DFT results

| Compound | Space group | Case | Theory | Remark | Result |
|---|---|---|---|---|---|
| 4H-SiC | - | boron-for-carbon substitution next to a boron-for-carbon substitution (B_{C}–B_{C}), minimum-energy configuration at every charge state | HSE06 | not checked against measurements | lowest principal value of the elastic dipole tensor for q = +1, EF = E_VBM (positive = expansive) -2.0 eV; elastic dipole tensor, middle principal component, q = +1, EF at VBM, positive if the defect expands the lattice 16.7 eV; maximum principal elastic dipole, charge +1, EF − E_VBM = 0 (positive for expansion) 22.1 eV |
| HfO2 | Pca21 | interstitial O next to interstitial O, in its lowest form at each charge | r2SCAN | not checked against measurements | lowest principal elastic dipole moment at charge 0 (positive sign: defect expands the lattice) 12.7 eV; median of the three elastic dipole tensor eigenvalues for the defect with charge 0 (positive when the crystal tends to expand) 13.4 eV; maximum eigenvalue of the elastic dipole tensor Pij for q = 0 (positive = expansive) 26.7 eV |